DFT results

monoclinic Ga2Al3BAs6 (Cm) was studied in B3LYP, where its theoretical band gap equals 1.79 eV.

Within HSE06 hybrid DFT, a (11-20)-oriented rhombohedral Ga3Al2N2As3 surface (R3m) (3.7 Å film) is found to have a theoretical band gap of 2.92 eV.

a (010)-oriented orthorhombic ZrMnGe surface (Pnma) (3.7 Å film) was studied in r2SCAN meta-GGA, where its theoretical band gap equals 0.00 eV.

PH4I (P4/nmm) was studied in DFT-LDA, where its theoretical band gap equals 3.62 eV.

When bulk ScNi2B2C (I4/mmm) is measured, the band gap is 0 eV (a metal, no gap). Within HSE06 hybrid DFT, the (100) surface of ScNi2B2C (I4/mmm) (6.7 Å film) is found to have a theoretical band gap of 0.00 eV.

The (100) surface of ScPd6Ga2 (C2/m) (7.6 Å film) was studied in r²SCAN+D3(BJ), where its theoretical band gap equals 0.00 eV.

a (10-10)-oriented hexagonal TiRhP surface (P-62m) (16.2 Å film) was studied in vdW-DF-cx, where its theoretical band gap equals 0.00 eV.

a (010)-oriented orthorhombic SnGeSi surface (Imma) (4.2 Å film, hydrogen-capped) was studied in HSE06 hybrid DFT, where its theoretical band gap equals 1.20 eV.

Within r2SCAN meta-GGA, the (101) surface of MoSi2-type Ti2Pd (I4/mmm) (11.8 Å film) is found to have a theoretical band gap of 0.00 eV.

Within HISS, a (100)-oriented orthorhombic ZrIrP surface (Pnma) (16.2 Å film) is found to have a theoretical band gap of 0.00 eV.

Within HISS, tetragonal MgPd5Ag4 (P4/mmm) is found to have a theoretical band gap of 0.00 eV.

a (111)-oriented cubic La6CSb2 surface (Fm-3m) (17.3 Å film) was studied in HSE06 hybrid DFT, where its theoretical band gap equals 0.00 eV.

Within HSE06 hybrid DFT, a (110)-oriented orthorhombic Tl2Cu2GeTe4 surface (Fmm2) (16.5 Å film) is found to have a theoretical band gap of 1.17 eV.

a (010)-oriented monoclinic Cs2Cd2SPo2 surface (C2/m) (4.7 Å film) was studied in r2SCAN meta-GGA, where its theoretical band gap equals 2.19 eV.

A (100) film of ZrS (about 9 Å thick, with O for the outermost S) was studied in HSE06 hybrid DFT, where its theoretical band gap equals 0.00 eV.

tetragonal Sr2MgAg (P4/mmm) was studied in HSE03+SOC, where its theoretical band gap equals 0.00 eV.